{"compound": "orthorhombic tin selenide", "space_group": "No. 62", "method": "r2SCAN+rVV10", "net magnetic moment [μB/atom]": 0.00}